Computed values

We ran r2SCAN+U on LiYMo3O8 in P3m1 (remark: without LO-TO splitting) and found that its highest optical phonon frequency at Γ is 783 1/cm.
When La2CuZnAs2O2 in P-4m2 is calculated with DFT-r2SCAN (remark: without LO-TO splitting), the highest optical phonon frequency at Γ is 441 1/cm.
We ran r2SCAN+rVV10 on Ag2AsPS4 in P1 (remark: without LO-TO splitting) and found that its highest optical phonon frequency at Γ is 489 1/cm.
When CuAg3F8 in C222, no. 21 is calculated with DFT-r2SCAN (remark: without LO-TO splitting), the highest optical phonon frequency at Γ is 482 1/cm.
When NiK2F6 in Fm-3m, no. 225 is calculated with r2SCAN+U (remark: without LO-TO splitting), the highest optical phonon frequency at Γ is 655 1/cm. In experiments on it, the highest zone-centre phonon is 658 cm⁻¹ (nu3 Ni-F stretch).
We ran r2SCAN+U+rVV10 on TlFeBr3 in Pnma (remark: without LO-TO splitting) and found that its highest optical phonon frequency at Γ is 227 1/cm.
When C14H16N14Zn in C2/m, no. 12 is calculated with r2SCAN+rVV10 (remark: without LO-TO splitting), the highest optical phonon frequency at Γ is 3273 1/cm.
We ran DFT-r2SCAN on WBa2O5 in Pnma, no. 62 (remark: without LO-TO splitting) and found that its highest optical phonon frequency at Γ is 842 1/cm.
When SrPd(PO4)2 in C2/c is calculated with DFT-r2SCAN (remark: without LO-TO splitting), the highest optical phonon frequency at Γ is 1186 1/cm.
We ran r2SCAN+rVV10 on Al3Bi5Br12 in R-3c, no. 167 (remark: without LO-TO splitting) and found that its highest optical phonon frequency at Γ is 417 1/cm.
We ran DFT-r2SCAN on Ga2Ba2SiO7 in P2_1, no. 4 (remark: without LO-TO splitting) and found that its highest optical phonon frequency at Γ is 985 1/cm.
When Ca3C3Se in P1, no. 1 is calculated with DFT-r2SCAN (remark: without LO-TO splitting), the highest optical phonon frequency at Γ is 1667 1/cm.